Calculated properties

Within AM05, HfPdSi (space group Pnma, #62) is found to have a calculated band gap of 0.00 eV.
CuSnSb (space group P3m1, #156) was studied in mTASK, where its calculated band gap equals 0.00 eV.
Within r2SCAN-L, ScIrAl2 (space group Cmcm, #63) is found to have a calculated band gap of 0.00 eV.
A (100)-oriented surface of Ni4Zn3Ge (space group I4/mmm, #139) (slab thickness = 5.7 Å) was studied in DFT (r2SCAN), where its calculated band gap equals 0.00 eV.
A (10-10)-oriented surface of Co2Pd (space group P-62m, #189) (slab thickness = 7.8 Å) was studied in HSEsol, where its calculated band gap equals 0.00 eV.
Within hybrid DFT (HSE06), V4InC2As (space group P-6m2, #187) is found to have a calculated band gap of 0.00 eV.
The (100) surface of La3AuAg3 (space group Imm2) (5.6 Å film) was studied in hybrid DFT (HSE06), where its calculated band gap equals 0.00 eV.
YPd2ZnGa2 (space group P-3m1, #164) was studied in hybrid DFT (HSE06), where its calculated band gap equals 0.00 eV.
A two-dimensional structure of In2PbF4 (space group I4/mmm, #139) (2 ML) was studied in vdW-DF3-opt1, where its calculated band gap equals 1.51 eV.
A (010)-oriented surface of VNbO4 (space group Cmm2, #35) (slab thickness = 10.0 Å) was studied in DFT (r2SCAN), where its calculated band gap equals 0.00 eV.
A (100)-oriented surface of Sc3InN4 (space group Pmmn, #59) (slab thickness = 8.0 Å) was studied in hybrid DFT (HSE06), where its calculated band gap equals 0.40 eV.
A (110)-oriented surface of Y3Cu4Zn2 (space group C2/m, #12) (slab thickness = 7.8 Å) was studied in hybrid DFT (HSE06), where its calculated band gap equals 0.00 eV.
Within HISS+SOC, SrV2O6 (space group C2/m, #12) is found to have a calculated band gap of 4.66 eV.
Pt2Pd8MgInGe2 (space group I4/mmm, #139) was studied in SCAN, where its calculated band gap equals 0.00 eV.
Within N12-SX, a thin film exposing the (010) face of HCdOF (ca. 11 Å thick, in the ordered crystal's own setting, outermost F sites occupied by Br) is found to have a calculated band gap of 2.66 eV.
Within HSE03, a (11-20)-oriented surface of GaAlAsSb (space group R3m, #160) (slab thickness = 10.4 Å) is found to have a calculated band gap of 1.01 eV.